HSE06 on r²SCAN geometries run on InGaZnO₄ (amorphous, low density, 5.24 g/cm³), Zn atom (bonded to 5 O; to 4 O without the defect; 2.49 Å from the defect) at interstitial H (charge -1; as a hydroxyl; nearest metals Ga at 2.4 Å, Zn at 2.5 Å, Ga at 2.6 Å, Zn at 2.6 Å and Zn at 3.0 Å) (remark: such values missed their lab check; a learned potential made the glass; metals trap two of the electrons, and in HSE06 such forms are almost never as stable as charge +1; includes a lasting rearrangement of the glass) finished: ⁶⁷Zn C_Q = 23.2 MHz